When a single Rh adatom at a close-packed step of Cu(100) is calculated with r2SCAN+rVV10 (remark: the adatom is metastable, as it's lower once it enters or rearranges the surface), the energy at the step's foot relative to the terrace is -0.613 eV.
We ran PBEsol on a single Rh adatom at an Ti-substituted B-type step of Rh(111), with every second edge atom replaced by Ti (remark: the adatom is metastable, as it's lower once it enters or rearranges the surface; the added element's arrangement is assumed) and found that its energy at the step's foot relative to the terrace is -1.108 eV.